wurtzite GaN [P63mc], Sn on Ga's site next to a vacancy of Ga, charge +1, spin 3/2, about Cs symmetry, nucleus: Ga with 4 N at 1.92 to 1.95 Å, 3.91 Å from the atom with the most spin, mean of 2 alike by hybrid DFT (HSE06) (remark: the ground state is unsure; the isotropic part lacks core polarization) → isotropic ⁶⁹Ga hyperfine coupling a -35.8 MHz, axial ⁶⁹Ga hyperfine coupling b (A∥ = a + 2b) -0.38 MHz